## otherwise clean Si(001)-(2×1) surface whose top layer is Ge, reaction CH2* → CH* + H* (decomposition of an adsorbed fragment; the group's H moves to a surface Ge atom that is two bonds from its site) bridging the two atoms of one dimer (Ge and Ge), 2.36 nm² cell
r2SCAN+rVV10 results
equilibrium length of the product's newly created H-Ge bond: 1.54 angstrom